Calculated properties

* single Pt vacancy at the Pt-terminated I4/mmm-Pt₂Si(101) surface, ideal cut, lowest-energy termination: RPBE (remark: not checked against measurements; this ideal face wouldn't be stable in equilibrium) ΔEf^eff vs. stoichiometric bulk at 300 °C -0.09 eV
* OsAl [Pm-3m], interstitial Os: RPBE (remark: not checked against measurements; uses lower magnetic states in which it wasn't relaxed) E_f,eff (300 °C, stoichiometric composition) 5.76 eV